DFT results

Within GGA-PBE, Ti6GaSn (space group P-6m2) is found to have a magnetic moment of 0.0 μB per atom.
Within r²SCAN, AgAsH$_4$S$_4$ (space group C2) is found to have a magnetic moment of 0.0 μB per atom.
USbAs (space group I4/mmm) was studied in r2SCAN+rVV10, where its magnetic moment equals 0.0 μB per atom.
YIrPtSnSi (space group P4/nmm) was studied in r²SCAN, where its magnetic moment equals 0.0 μB per atom.